Computed values

Task: estimate the r²SCAN result for copper palladium rhodium oxide (CuPdRh₂O₆) (space group Cmmm).
Answer: average spin moment per Cu atom including induced moments 0.98 Bohr magnetons and average spin moment per Rh atom including induced moments 0.80 Bohr magnetons

Q: What does r²SCAN give for bismuth iron chromium oxide (BiFeCr₂O₈) (space group C2/m)?
A: The average spin moment per Fe atom including induced moments is 4.78 Bohr magnetons and the average spin moment per Cr atom including induced moments is 1.9 Bohr magnetons.